At the r2SCAN shifted to the HSE06 gap+SOC level, monoclinic Na2AcScTe4 (No. 10) shows an index of refraction at 589 nm almost perpendicular to the ab-plane of 2.86, a nb(589 nm) of 3.29 and an index of refraction at 589 nm along a principal axis tilted 3° from a of 3.40.